First-principles data

Formula; Space group; Functional; Result
tantalum pentoxide; Cm, monoclinic; r2SCAN; average distance between Ta and its 5 nearest neighbours 1.976 Å
Ta₂NbVO₁₀; Pm, monoclinic; r2SCAN; "average distance between Ta and its 5 nearest neighbours 1.929 Å; average distance between V and its 5 nearest neighbours 1.811 Å"
TaNbV2O10; Pm; PBE; "average distance between Ta and its 5 nearest neighbours 1.948 Å; average distance between Nb and its 5 nearest neighbours 1.950 Å"